According to r²SCAN, tetragonal Nb5W4 (I4/mmm, tetragonal) has a number of 4d electrons per niobium atom in filled states of 4.2, a mean energy of the filled niobium 4d states measured from the Fermi level of -1.98 eV, a number of 5d electrons per tungsten atom in filled states of 4.9 and a mean energy of the filled tungsten 5d states measured from the Fermi level of -2.13 eV.
At the r2SCAN+rVV10 level, tetragonal Ca4YSe5 (I4/mmm, tetragonal) shows a single-crystal elastic constant C11 of 111 GPa, a single-crystal elastic constant C12 of 52.5 GPa, a single-crystal elastic constant C13 of 18.5 GPa, a single-crystal elastic constant C33 of 138 GPa, a single-crystal elastic constant C44 of 30.2 GPa and a single-crystal elastic constant C66 of 63.0 GPa.
At the r2SCAN+rVV10 shifted to the HSE06 gap level, monoclinic Tl3CrSe3 (P2_1/m, monoclinic) shows a RI (long-wavelength limit) of 3.53, a high-frequency dielectric constant of 12.4, a refractive index at 589 nm of 4.18, a long-wavelength birefringence of 0.114, a birefringence Δn at 589 nm of 0.357 and an energy at which direct absorption first reaches 1 per micrometre of 1.26 eV.
At the r²SCAN level, orthorhombic Pd4TlSb2As (Imm2, orthorhombic) shows a real permittivity ε′ at 633 nm of -10 and an optical dielectric constant (imaginary part, 633 nm) of 17.